## clean W(100), one impact of a neutral 8 eV He atom, incident along the normal, on a line that passes 1.18 Å from W at the top and 1.37 Å from W 1.5 Å below the top, slab at 0 K
r2SCAN molecular dynamics results
remark: not checked against measurements; one trajectory, not a mean
He kinetic energy after reflection: 6.89 eV
kinetic energy of reflected helium normalised to its impact energy (E/E<sub>0</sub>): 86.2 %
angle between the outgoing direction of the reflected He and the surface normal: 20 °
total scattering angle of reflected He with respect to the incident beam direction: 160 °

## bare Si(100), with buckled dimers (p(2×2)), one impact of a neutral 12 eV He atom, incident along the normal, on a line that passes 1.79 Å from Si at the top and 0.84 Å from Si 1.4 Å below the top, slab at 0 K
r2SCAN molecular dynamics results
remark: not checked against measurements; one trajectory, not a mean
He kinetic energy after reflection: 8.73 eV
kinetic energy of reflected helium normalised to its impact energy (E/E<sub>0</sub>): 72.7 %
angle between the outgoing direction of the reflected He and the surface normal: 24 °
total scattering angle of reflected He with respect to the incident beam direction: 156 °